r²SCAN ΔSCF on r²SCAN+rVV10 geometries run on amorphous SiO₂ surface with OH at an areal density of 4.1 nm⁻², C atom (in C4H10AlO; bonded to 3 H and Al) of reacted AlMe2(OiPr) (split into C4H10AlO (on O) and CH3 (on Si)), θ = 0.69 nm⁻² (remark: its lab check passed, but had no case like this; one small patch, and a learned potential made the glass; the surface is metastable, as it has a lower form; other products may be lower) finished: E_B(C 1s) (adsorbate-free surface E_vac = 0, calibrated to one experimental line) = 289.62 eV